Calculated properties

compound & system & functional & remark & energy (enthalpy) relative to AbBcA BaCcB stacking [meV per unit cell] & interlayer gap Δz between the interfacial atomic planes [Å] \\
\hline
bilayer of α-In2Se3 (fourfold side up) on α-In2Se3 (fourfold side down) in AbBcA AcBbA stacking & under a vertical pressure of 0.5 GPa, sites lettered from the bottom, anions in capitals & r²SCAN+rVV10 & not checked against measurements; a layer's own planes slip at some shifts, so it may keep its form only by symmetry & 135.13 & 3.757 \\